VTa2Nb2 in C2/m
functional: PET-OMAD-S (machine-learned potential)
remark: without LO-TO splitting
top zone-centre optical mode: 194 1/cm